Computed values

According to r²SCAN, V48Ga15BC16 (Pmm2) has a shear modulus of 98 GPa and a Young's modulus of 252 GPa. At the r²SCAN level, GeSb2O7 (C2/c) shows a shear modulus of 104 GPa and a Young's modulus of 258 GPa. At the r²SCAN level, CoNi2Zn (Fm-3m) shows a shear modulus of 49.2 GPa and a Young's modulus of 136 GPa. At the r²SCAN level, CdSb2O6 (P-31m) shows a shear modulus of 54 GPa and a Young's modulus of 143 GPa.